DFT results

r2SCAN+U run on MnV2O6 [C2/c] finished: magnetisation = 0.46 T
r2SCAN run on Hf2CrPt [P4/mmm, tetragonal] finished: magnetisation = 0.12 T, spin polarisation at Fermi level = -50 %
r2SCAN run on CuMn4AlSe8 [F-43m, cubic] finished: magnetisation = 0.63 T, spin polarisation at Fermi level = 100 %
r2SCAN run on Sc2HfZr [R3m, rhombohedral] finished: magnetisation = 0.084 T, spin polarisation at Fermi level = 13 %